lithium magnesium gallium oxide LiMg6GaO8 [P4/mmm, No. 123] / DD-r2SCANH with spin-orbit coupling / theoretical band gap: 6.23 eV
GeO3Zr [R-3, No. 148] / HSE06 / theoretical band gap: 2.86 eV